## Ti2InLiO6 (R3, #146)
SevenNet-0 (machine-learned potential) results
elastic stiffness coefficient c44: 46.82 GPa
Poisson's ratio from the Hill-averaged bulk and shear moduli: 0.300
polycrystalline P-wave velocity: 6.466 km/s
polycrystalline transverse sound velocity: 3.458 km/s
θD from the mean sound velocity: 514.7 K

## GePbCSn (P3m1)
PET-OMat-S (machine-learned potential) results
elastic stiffness coefficient c44: 0.98 GPa

## Cu (Fm-3m)
r2SCAN results
elastic stiffness coefficient c44: 92.08 GPa
Poisson's ratio from the Hill-averaged bulk and shear moduli: 0.343
polycrystalline P-wave velocity: 5.113 km/s
polycrystalline transverse sound velocity: 2.502 km/s
θD from the mean sound velocity: 371.5 K
measured: C44 75.4 GPa (single crystal, 298 K, adiabatic), Poisson's ratio 0.35 (fcc), longitudinal speed of sound 5010 m/s (298 K, rolled), transverse speed of sound 2.26 km/s (293 K, isotropic solid), Debye temperature 345 K (approximate)

## MgCdAsCl (P-6m2)
PW91 results
elastic stiffness coefficient c44: 18.14 GPa
Poisson's ratio from the Hill-averaged bulk and shear moduli: 0.340
polycrystalline P-wave velocity: 4.100 km/s
polycrystalline transverse sound velocity: 2.020 km/s
θD from the mean sound velocity: 226.5 K

## Mg2SnGeO6 (R3)
rigid-ion Morse (force field) results
elastic stiffness coefficient c44: 107.9 GPa
Poisson's ratio from the Hill-averaged bulk and shear moduli: 0.276
polycrystalline P-wave velocity: 8.019 km/s
polycrystalline transverse sound velocity: 4.463 km/s
θD from the mean sound velocity: 678.0 K

## ordered CdSe0.5Te0.5 (P3m1, #156)
MACE-MPA-0 (machine-learned potential) results
elastic stiffness coefficient c44: 10.48 GPa
Poisson's ratio from the Hill-averaged bulk and shear moduli: 0.343
polycrystalline P-wave velocity: 3.143 km/s
polycrystalline transverse sound velocity: 1.537 km/s
θD from the mean sound velocity: 159.4 K

## Pt3PdSi4 (I4mm, #107)
MACE-MPA-0 (machine-learned potential) results
elastic stiffness coefficient c44: 71.46 GPa
Poisson's ratio from the Hill-averaged bulk and shear moduli: 0.333
polycrystalline P-wave velocity: 4.861 km/s
polycrystalline transverse sound velocity: 2.432 km/s
θD from the mean sound velocity: 334.3 K

## Na3H6TaO7 (R3)
MACE-MPA-0 (machine-learned potential) results
elastic stiffness coefficient c44: 20.57 GPa
Poisson's ratio from the Hill-averaged bulk and shear moduli: 0.262
polycrystalline P-wave velocity: 4.242 km/s
polycrystalline transverse sound velocity: 2.409 km/s
θD from the mean sound velocity: 365.3 K

## GaB3P2Sb2 (R3m, #160)
SevenNet-l3i5 (machine-learned potential) results
elastic stiffness coefficient c44: 48.90 GPa
Poisson's ratio from the Hill-averaged bulk and shear moduli: 0.268
hardness (Vickers, empirical estimate): 8.054 GPa
polycrystalline P-wave velocity: 5.779 km/s
polycrystalline transverse sound velocity: 3.253 km/s
θD from the mean sound velocity: 420.8 K

## MnCrAs2 (P-3m1, #164)
SevenNet-l3i5 (machine-learned potential) results
elastic stiffness coefficient c44: 69.51 GPa
Poisson's ratio from the Hill-averaged bulk and shear moduli: 0.286
polycrystalline P-wave velocity: 5.062 km/s
polycrystalline transverse sound velocity: 2.769 km/s
θD from the mean sound velocity: 362.4 K

## Nb4ZrC2N3 (R3m, #160)
PET-MAD-S 1.6 (machine-learned potential) results
elastic stiffness coefficient c44: 156.9 GPa

## ordered Mo0.5W0.5B (I41md, #109)
MACE-MPA-0 (machine-learned potential) results
elastic stiffness coefficient c44: 252.9 GPa